{"formula": "ordered MoS₁.₅Te₀.₅", "sg": "P6̄m2", "case": "+1% (0001) biaxial strain", "xc": "MACE-MPA-0+D3(BJ) (machine-learned potential)", "total energy per atom referenced to zero strain [meV atom⁻¹]": 3.129, "average in-plane stress (tensile positive) [GPa]": 2.544}
{"formula": "In₂GaAlAs₃P", "sg": "Cm", "case": "(001) biaxial strain, ε_∥ = +2.4%, ε_⊥ = 0", "xc": "PBEsol", "total energy per atom referenced to zero strain [meV atom⁻¹]": 12.84, "average in-plane stress (tensile positive) [GPa]": 3.300}
{"formula": "SnSiC2", "sg": "P3m1", "case": "+3% uniaxial strain along [1-100]", "xc": "PET-MAD-S 1.6 (machine-learned potential)", "total energy per atom referenced to zero strain [meV atom⁻¹]": 10.69, "applied uniaxial stress (σ > 0 for tension) [GPa]": 8.598}
{"formula": "α-Sn", "sg": "Fd-3m", "case": "-0.8% uniaxial strain along [001]", "xc": "PET-OMAD-S (machine-learned potential)", "total energy per atom referenced to zero strain [meV atom⁻¹]": 0.254, "applied uniaxial stress (σ > 0 for tension) [GPa]": -0.283}
{"formula": "PbO", "case": "2D sheet, isotropic in-plane strain of -0.5%", "xc": "AM05", "total energy per atom referenced to zero strain [meV atom⁻¹]": 0.326, "mean normal membrane stress (tension positive) [N/m]": -0.257}
{"formula": "ordered Sn₀.₅Ge₀.₅O₂", "sg": "Cmmm", "case": "+2% (001) biaxial strain", "xc": "rigid-ion Morse (force field)", "total energy per atom referenced to zero strain [meV atom⁻¹]": 11.97, "average in-plane stress (tensile positive) [GPa]": 8.711}
{"formula": "Mg2GeO4", "sg": "P-3m1", "case": "-0.8% uniaxial strain along [11-20]", "xc": "rigid-ion Morse (force field)", "total energy per atom referenced to zero strain [meV atom⁻¹]": 0.213, "applied uniaxial stress (σ > 0 for tension) [GPa]": -0.761}
{"formula": "GaVO₄", "sg": "Pmc2₁", "case": "-3% (001) biaxial strain", "xc": "PET-MAD-S 1.6 (machine-learned potential)", "total energy per atom referenced to zero strain [meV atom⁻¹]": 16.39, "average in-plane stress (tensile positive) [GPa]": -7.950}
{"formula": "CoNiGeSi", "sg": "P21", "case": "-0.5% biaxial strain in the (100) plane", "xc": "MS2", "remark": "doubtful: it includes the strain energy of another functional's geometry", "total energy per atom referenced to zero strain [meV atom⁻¹]": -3.032}
{"formula": "Cd₂PI", "sg": "R3m", "case": "-1.5% (0001) biaxial strain", "xc": "PET-OMat-S+D3(BJ) (machine-learned potential)", "total energy per atom referenced to zero strain [meV atom⁻¹]": 4.258, "average in-plane stress (tensile positive) [GPa]": -1.487}
{"formula": "tetragonal perovskite BaTiO₃", "case": "+1% uniaxial deformation along [001], cell otherwise fixed", "xc": "rigid-ion Morse (force field)", "remark": "doubtful", "total energy per atom referenced to zero strain [meV atom⁻¹]": 0.891, "applied uniaxial stress (σ > 0 for tension) [GPa]": 2.177}
{"formula": "RhCo2", "sg": "C2/m", "case": "-2% uniaxial strain along [010]", "xc": "PET-OMat-S (machine-learned potential)", "total energy per atom referenced to zero strain [meV atom⁻¹]": 3.201, "applied uniaxial stress (σ > 0 for tension) [GPa]": -4.270}
{"formula": "CdZn₂In₂O₆", "sg": "R3m", "case": "+1.6% (112̄0) biaxial strain", "xc": "PBEsol", "total energy per atom referenced to zero strain [meV atom⁻¹]": 3.446, "average in-plane stress (tensile positive) [GPa]": 2.744}
{"formula": "PbZr₃O₄F₆", "sg": "Fm3̄m", "case": "-0.75% (001) biaxial strain", "xc": "CHGNet 0.3.0 (machine-learned potential)", "total energy per atom referenced to zero strain [meV atom⁻¹]": 0.778, "average in-plane stress (tensile positive) [GPa]": -1.407}
{"formula": "hexagonal close-packed Ir", "case": "-1.5% (112̄0) biaxial strain", "xc": "MACE-MPA-0 (machine-learned potential)", "total energy per atom referenced to zero strain [meV atom⁻¹]": 13.54, "average in-plane stress (tensile positive) [GPa]": -10.18}
{"formula": "Fe3Co2Ni", "sg": "P4/mmm", "case": "+3% uniaxial strain along [001]", "xc": "EAM (force field)", "total energy per atom referenced to zero strain [meV atom⁻¹]": 1.765, "applied uniaxial stress (σ > 0 for tension) [GPa]": 1.623}
{"formula": "Ir₄Ni₄Ge₃Si₅", "sg": "Pm", "case": "under +3.6% shear between [100] and [001]", "xc": "PET-OMat-S (machine-learned potential)", "total energy per atom referenced to zero strain [meV atom⁻¹]": 5.480, "shear stress [GPa]": 3.472}
{"formula": "Pb₃CdS₄", "sg": "Pmmm", "case": "-1% (001) biaxial strain", "xc": "SevenNet-0 (machine-learned potential)", "total energy per atom referenced to zero strain [meV atom⁻¹]": 1.434, "average in-plane stress (tensile positive) [GPa]": -0.907}
{"formula": "Nb4AsP3", "sg": "C2", "case": "+1% uniaxial strain along [010]", "xc": "PET-OMAD-S (machine-learned potential)", "total energy per atom referenced to zero strain [meV atom⁻¹]": 0.769, "applied uniaxial stress (σ > 0 for tension) [GPa]": 1.536}
{"formula": "Li2O", "sg": "Fm-3m", "case": "+2.4% biaxial strain in the (110) plane", "xc": "PET-MAD-S 1.6 (machine-learned potential)", "total energy per atom referenced to zero strain [meV atom⁻¹]": 6.019, "average in-plane stress (tensile positive) [GPa]": 4.826}
{"formula": "SiO₂", "sg": "C2", "case": "(001) biaxial strain, ε_∥ = +1.5%, ε_⊥ = 0", "xc": "BKS (force field)", "total energy per atom referenced to zero strain [meV atom⁻¹]": 4.485, "average in-plane stress (tensile positive) [GPa]": 2.675}
{"formula": "Ta₂W₂CN", "sg": "P2/m", "case": "-1.5% [100] uniaxial strain", "xc": "MACE-MPA-0 (machine-learned potential)", "total energy per atom referenced to zero strain [meV atom⁻¹]": 2.822, "applied uniaxial stress (σ > 0 for tension) [GPa]": -4.595}
{"formula": "gamma-TiCu", "case": "-1% [001] uniaxial strain", "xc": "PET-OMAD-S (machine-learned potential)", "total energy per atom referenced to zero strain [meV atom⁻¹]": 0.587, "applied uniaxial stress (σ > 0 for tension) [GPa]": -1.392}
{"formula": "TiO₂-II", "sg": "Pbcn", "case": "+1.2% (010) biaxial strain", "xc": "Buckingham (force field)", "total energy per atom referenced to zero strain [meV atom⁻¹]": 3.364, "average in-plane stress (tensile positive) [GPa]": 4.440}
{"formula": "La₂InAl₂Sb", "sg": "Imm2", "case": "-2% (001) biaxial strain", "xc": "PBEsol", "total energy per atom referenced to zero strain [meV atom⁻¹]": 7.205, "average in-plane stress (tensile positive) [GPa]": -2.217}
{"formula": "SrAl2TiO6", "sg": "Imm2", "case": "-3% biaxial strain in the (010) plane, other dimensions held", "xc": "MACE-MPA-0 (machine-learned potential)", "total energy per atom referenced to zero strain [meV atom⁻¹]": 26.09, "average in-plane stress (tensile positive) [GPa]": -14.47}
{"formula": "theta-Al₂O₃", "case": "(001) biaxial strain, ε_∥ = +2%, ε_⊥ = 0", "xc": "PET-MAD-S 1.6 (machine-learned potential)", "total energy per atom referenced to zero strain [meV atom⁻¹]": 10.38, "average in-plane stress (tensile positive) [GPa]": 8.571}
{"formula": "Mn₃Fe₈Co", "sg": "R32", "case": "-0.75% [11̄00] uniaxial strain", "xc": "MEAM (force field)", "total energy per atom referenced to zero strain [meV atom⁻¹]": 0.184, "applied uniaxial stress (σ > 0 for tension) [GPa]": -0.649}
{"formula": "InGaZnO₄", "sg": "R3m", "case": "+0.8% (0001) biaxial strain", "xc": "r²SCAN+rVV10", "total energy per atom referenced to zero strain [meV atom⁻¹]": 1.339, "average in-plane stress (tensile positive) [GPa]": 2.271}
{"formula": "Ba3Al2Sn2", "sg": "Immm", "case": "+2.4% biaxial strain in the (001) plane", "xc": "PET-OMat-S (machine-learned potential)", "total energy per atom referenced to zero strain [meV atom⁻¹]": 7.372, "average in-plane stress (tensile positive) [GPa]": 1.344}
{"formula": "HgZn₃S₃Te", "sg": "Cm", "case": "+1.5% uniaxial deformation along [001], cell otherwise fixed", "xc": "PBEsol", "total energy per atom referenced to zero strain [meV atom⁻¹]": 1.291, "applied uniaxial stress (σ > 0 for tension) [GPa]": 1.212}
{"formula": "SnAl₂", "sg": "Immm", "case": "+1.6% (010) biaxial strain", "xc": "PBE", "remark": "doubtful", "total energy per atom referenced to zero strain [meV atom⁻¹]": 3.099}